Formula	Space group	Case	Method	Remark	Result	measured
scheelite SrWO4	I41/a	+1.6% uniaxial strain along [110]	DFT (PBEsol)	-	static dielectric constant 9.6	unstrained SrWO4 (I41/a): static permittivity = 7.9 (ceramic, microwave frequency)
Y4Au3Cd	P4/mmm, tetragonal	-	DFT (r2SCAN)	-	wavenumber of the lowest-lying optical phonon at the Brillouin zone centre (negative if imaginary) 38.26 cm^-1	-
MgPd2Zn3	P6/mmm, hexagonal	-	DFT (LDA)	-	volume per atom 15.1 Å³ per atom	-
rocksalt BaTe	-	-	WC	-	calculated bandgap 1.56 eV	-
HgZn2Te3	C2221	-	DFT (r2SCAN)	-	crystallographic density Dx 6.444 g cm⁻³; average nearest-neighbour interatomic distance 2.681 Å; lattice parameter along the a axis 6.275 Å; cell parameter along the b axis 18.74 Å; unit-cell edge length c 6.260 Å; ⟨dNN⟩ (Hg site, 4-fold coordination) 2.827 Å	-
Sc2Pd3In2	R-3m, rhombohedral	-	MACE-MPA-0 (machine-learned potential)	-	wavenumber of the lowest-lying optical phonon at the Brillouin zone centre (negative if imaginary) 62.21 cm^-1	-
Ta5NbCd3Ag	Amm2	-	PET-MAD-S 1.6 (machine-learned potential)	-	volume per atom 18.6 Å³ per atom	-
InGa2BPN3	Cm, monoclinic	-	PET-OMAD-S (machine-learned potential)	-	volume per atom 12.5 Å³ per atom	-
BiSb3	R-3m, rhombohedral	-	hybrid DFT (HSE06)	-	ΔHf 0.00 eV atom⁻¹	-
ZnSiAsSb	Cc, monoclinic	-	hybrid DFT (HSE06)	-	calculated minimum vertical band gap 1.545 eV; directional harmonic mean hole mass ⟨1/mh*⟩⁻¹ 0.166 mₑ	-
W4S3Se5	P3m1	-	r2SCAN+D3(BJ)	-	wavenumber of the lowest-lying optical phonon at the Brillouin zone centre (negative if imaginary) 16.12 cm^-1	-
HfAs2O6F2	P-3m1, trigonal	-	TASK	doubtful	directional harmonic mean hole mass ⟨1/mh*⟩⁻¹ 2.413 mₑ	-